| compound | symmetry | system | expt. | theory | computed lowest direct band-gap energy E_dir [eV] |
|---|---|---|---|---|---|
| ilmenite CdSnO3 | R-3 | +1.5% uniaxial strain along [11-20] | unstrained CdSnO3 (ilmenite, R-3): band gap 3.07 eV | evGW0@r2SCAN | 2.704 |